Q: What does DFT-HSE06 give for LaCuS2 (space group P3m1) (P = 2 GPa)?
A: The theoretical band gap is 2.48 eV.

Task: estimate the DFT (LDA) result for NaSr2CsCl6 (space group R3) (remark: doubtful: it includes the strain energy of another functional's geometry).
Answer: energy of formation -2.40 eV/atom